Computed values

| Crystal | System | Method | Remark | Result |
|---|---|---|---|---|
| gaseous ZnCpEt⁺ | doublet, rearranged, cation of: (cyclopentadienyl)(ethyl)zinc | ωB97X-D3(BJ) | - | Hirshfeld atomic charge of Zn 0.57 e; unpaired spin population on zinc from Hirshfeld analysis 0.06 |
| gaseous ZnCl(hfac)⁺ | doublet, cation of: chloro(hexafluoroacetylacetonato)zinc | ωB97X-D3(BJ) | - | Hirshfeld atomic charge of Zn 0.65 e; Hirshfeld atomic charge of Cl -0.20 e; Hirshfeld charge on the hexafluoroacetylacetonato ligand 0.55 e; unpaired spin population on zinc from Hirshfeld analysis 0.01; unpaired spin population on chlorine from Hirshfeld analysis 0.00; Hirshfeld spin population on the hexafluoroacetylacetonato ligand 0.99 |
| gaseous ZnCl2(PMe3) | name: dichloro(trimethylphosphine)zinc | ωB97X-D3(BJ) | - | Hirshfeld atomic charge of Zn 0.39 e; Hirshfeld atomic charge of each Cl -0.38 e; Hirshfeld charge on the trimethylphosphine ligand 0.37 e |
| gaseous ZnMe2(OMe2)⁺ | doublet, cation of: (dimethyl ether)dimethylzinc | ωB97X-D3(BJ) | - | Hirshfeld atomic charge of Zn 0.57 e; lowest Hirshfeld charge on a single methyl ligand -0.03 e; most positive Hirshfeld ligand charge q(CH3) 0.13 e; Hirshfeld charge on the dimethyl ether ligand 0.33 e; unpaired spin population on zinc from Hirshfeld analysis 0.13; lowest Hirshfeld spin population among the CH3 ligands 0.25 |
| gaseous Zn(dmae)⁻ | singlet, rearranged, anion of: (2-dimethylaminoethoxo)zinc | ωB97X-D3(BJ) | - | Hirshfeld atomic charge of Zn -0.35 e |
| gaseous ZnMe(SiMe3) | name: methyl(trimethylsilyl)zinc | ωB97X-D3(BJ) | - | Hirshfeld atomic charge of Zn 0.38 e; methyl ligand charge (Hirshfeld) -0.26 e; Hirshfeld charge on the trimethylsilyl ligand -0.13 e |
| gaseous ZnClI⁺ | doublet, cation of: chloroiodozinc | ωB97X-D3(BJ) | - | Hirshfeld atomic charge of Zn 0.63 e; Hirshfeld atomic charge of Cl -0.16 e; Hirshfeld atomic charge of I 0.53 e; unpaired spin population on zinc from Hirshfeld analysis 0.03; unpaired spin population on chlorine from Hirshfeld analysis 0.01; unpaired spin population on iodine from Hirshfeld analysis 0.97 |
| gaseous ZnH(CF3)⁺ | doublet, cation of: hydrido(trifluoromethyl)zinc | ωB97X-D3(BJ) | - | Hirshfeld atomic charge of Zn 0.68 e; Hirshfeld atomic charge of H -0.01 e; Hirshfeld charge on the CF₃ group 0.33 e; unpaired spin population on zinc from Hirshfeld analysis 0.14; unpaired spin population on hydrogen from Hirshfeld analysis 0.11; spin population on CF₃ (Hirshfeld) 0.75 |
| gaseous Zn(OH)(Me-amd) | name: (N,N'-dimethylacetamidinato)(hydroxo)zinc | ωB97X-D3(BJ) | - | Hirshfeld atomic charge of Zn 0.55 e; Hirshfeld charge on the hydroxyl group -0.35 e; Hirshfeld charge on the N,N'-dimethylacetamidinato ligand -0.20 e |
| gaseous Zn(acac)⁻ | singlet, anion of: (acetylacetonato)zinc | ωB97X-D3(BJ) | - | Hirshfeld atomic charge of Zn -0.27 e; Hirshfeld fragment charge q(acac) -0.73 e |
| gaseous ZnMePh⁺ | doublet, cation of: methyl(phenyl)zinc | ωB97X-D3(BJ) | - | Hirshfeld atomic charge of Zn 0.59 e; methyl ligand charge (Hirshfeld) -0.10 e; Hirshfeld charge on the phenyl ligand 0.51 e; unpaired spin population on zinc from Hirshfeld analysis 0.06; sum of Hirshfeld atomic spin populations over the methyl ligand 0.03; Hirshfeld spin population on the phenyl ligand 0.91 |
| gaseous Zn(OtBu)2⁺ | doublet, cation of: bis(tert-butoxo)zinc | ωB97X-D3(BJ) | - | Hirshfeld atomic charge of Zn 0.71 e; least positive Hirshfeld charge on one tert-butoxo ligand -0.16 e; most positive Hirshfeld charge on one tert-butoxo ligand 0.45 e; unpaired spin population on zinc from Hirshfeld analysis 0.02; lowest Hirshfeld spin population on one tert-butoxo ligand 0.00; highest Hirshfeld spin population on one tert-butoxo ligand 0.97 |
| gaseous ZnEt(NHtBu)⁻ | doublet, anion of: (tert-butylamido)(ethyl)zinc | ωB97X-D3(BJ) | the ion is at best metastable | Hirshfeld atomic charge of Zn -0.01 e; Hirshfeld fragment charge of C2H5 -0.47 e; Hirshfeld charge on the tert-butylamido ligand -0.51 e; unpaired spin population on zinc from Hirshfeld analysis 0.70; Hirshfeld-integrated spin density on the ethyl moiety 0.19; Hirshfeld spin population on the tert-butylamido ligand 0.11 |
| gaseous ZnMe(dmp)⁺ | doublet, cation of: (3-dimethylaminopropyl)(methyl)zinc | ωB97X-D3(BJ) | - | Hirshfeld atomic charge of Zn 0.54 e; methyl ligand charge (Hirshfeld) -0.12 e; Hirshfeld charge on the 3-dimethylaminopropyl ligand 0.58 e; unpaired spin population on zinc from Hirshfeld analysis 0.11; sum of Hirshfeld atomic spin populations over the methyl ligand 0.07; Hirshfeld spin population on the 3-dimethylaminopropyl ligand 0.82 |
| gaseous ZnCl(OH)⁻ | doublet, anion of: chloro(hydroxo)zinc | ωB97X-D3(BJ) | - | Hirshfeld atomic charge of Zn 0.01 e; Hirshfeld atomic charge of Cl -0.55 e; Hirshfeld charge on the hydroxyl group -0.46 e; unpaired spin population on zinc from Hirshfeld analysis 0.84; unpaired spin population on chlorine from Hirshfeld analysis 0.09; integrated spin density on the OH ligand (Hirshfeld partitioning) 0.08 |
| gaseous ZnI⁻ | singlet, anion of: zinc monoiodide | ωB97X-D3(BJ) | - | Hirshfeld atomic charge of Zn -0.30 e; Hirshfeld atomic charge of I -0.70 e |
| gaseous Zn(SiMe3)⁻ | singlet, anion of: (trimethylsilyl)zinc | ωB97X-D3(BJ) | - | Hirshfeld atomic charge of Zn -0.44 e; Hirshfeld charge on the trimethylsilyl ligand -0.56 e |
| gaseous Zn(SMe) | name: (methanethiolato)zinc | ωB97X-D3(BJ) | - | Hirshfeld atomic charge of Zn 0.24 e; Hirshfeld charge on the methanethiolato ligand -0.25 e; unpaired spin population on zinc from Hirshfeld analysis 0.77; Hirshfeld spin population on the methanethiolato ligand 0.23 |
| gaseous ZnCl2(CO)⁻ | doublet, anion of: carbonyldichlorozinc | ωB97X-D3(BJ) | - | Hirshfeld atomic charge of Zn 0.34 e; Hirshfeld atomic charge of each Cl -0.46 e; Hirshfeld charge of the carbonyl ligand -0.42 e; unpaired spin population on zinc from Hirshfeld analysis 0.18; Hirshfeld ρs per Cl atom 0.02; Hirshfeld spin population of the CO ligand 0.77 |
| gaseous ZnH(OH)⁺ | doublet, cation of: hydrido(hydroxo)zinc | ωB97X-D3(BJ) | - | Hirshfeld atomic charge of Zn 0.72 e; Hirshfeld charge q of the H atom bonded only to the central Zn -0.03 e; Hirshfeld charge on the hydroxyl group 0.31 e; unpaired spin population on zinc from Hirshfeld analysis 0.03; Hirshfeld spin population on the terminal H atom bonded to the central Zn -0.01; integrated spin density on the OH ligand (Hirshfeld partitioning) 0.97 |
| gaseous ZnF(NH2)⁺ | doublet, cation of: amidofluorozinc | ωB97X-D3(BJ) | - | Hirshfeld atomic charge of Zn 0.86 e; Hirshfeld atomic charge of F -0.30 e; amido ligand charge (Hirshfeld) 0.43 e; unpaired spin population on zinc from Hirshfeld analysis 0.04; unpaired spin population on fluorine from Hirshfeld analysis 0.00; Hirshfeld spin density on the amido ligand 0.95 |
| gaseous Zn(SH)2 | name: bis(sulfanyl)zinc | ωB97X-D3(BJ) | - | Hirshfeld atomic charge of Zn 0.45 e; Hirshfeld charge per sulfanyl ligand -0.23 e |
| gaseous ZnEt2(AsH3)⁻ | doublet, anion of: (arsine)diethylzinc | ωB97X-D3(BJ) | the ion is at best metastable | Hirshfeld atomic charge of Zn 0.31 e; Hirshfeld partial charge of each Et group -0.41 e; Hirshfeld charge on the arsine ligand -0.49 e; unpaired spin population on zinc from Hirshfeld analysis 0.15; Hirshfeld spin population on each ethyl ligand 0.04; Hirshfeld spin population on the arsine ligand 0.77 |
| gaseous ZnEt(NHMe) | name: ethyl(methylamido)zinc | ωB97X-D3(BJ) | - | Hirshfeld atomic charge of Zn 0.50 e; Hirshfeld fragment charge of C2H5 -0.22 e; Hirshfeld charge on the methylamido ligand -0.28 e |
| gaseous ZnCl(NEtMe)⁺ | doublet, cation of: chloro(ethylmethylamido)zinc | ωB97X-D3(BJ) | - | Hirshfeld atomic charge of Zn 0.66 e; Hirshfeld atomic charge of Cl -0.20 e; NMeEt ligand charge (Hirshfeld) 0.54 e; unpaired spin population on zinc from Hirshfeld analysis 0.04; unpaired spin population on chlorine from Hirshfeld analysis 0.00; Hirshfeld fragment spin of the N-ethyl-N-methylamido moiety 0.96 |
| gaseous ZnH(NMe2)⁻ | doublet, anion of: (dimethylamido)hydridozinc | ωB97X-D3(BJ) | the ion is at best metastable | Hirshfeld atomic charge of Zn -0.15 e; Hirshfeld charge q of the H atom bonded only to the central Zn -0.26 e; Hirshfeld group charge q(NMe₂) -0.59 e; unpaired spin population on zinc from Hirshfeld analysis 0.77; Hirshfeld spin population on the terminal H atom bonded to the central Zn 0.08; Hirshfeld spin density on the NMe2 ligand 0.15 |
| gaseous Zn(tBu)2⁻ | doublet, anion of: bis(tert-butyl)zinc | ωB97X-D3(BJ) | the ion is at best metastable | Hirshfeld atomic charge of Zn 0.07 e; Hirshfeld charge on each tert-butyl ligand -0.54 e; unpaired spin population on zinc from Hirshfeld analysis 0.62; Hirshfeld spin population on each tert-butyl ligand 0.19 |
| gaseous Zn(O2CH)2⁻ | doublet, rearranged, anion of: bis(formato)zinc | ωB97X-D3(BJ) | - | Hirshfeld atomic charge of Zn 0.19 e; unpaired spin population on zinc from Hirshfeld analysis 0.82 |
| gaseous ZnH(tBu)⁺ | doublet, cation of: (tert-butyl)hydridozinc | ωB97X-D3(BJ) | - | Hirshfeld atomic charge of Zn 0.61 e; Hirshfeld charge q of the H atom bonded only to the central Zn -0.06 e; q_Hirshfeld(tBu) 0.45 e; unpaired spin population on zinc from Hirshfeld analysis 0.15; Hirshfeld spin population on the terminal H atom bonded to the central Zn 0.08; Hirshfeld spin population on the tert-butyl ligand 0.77 |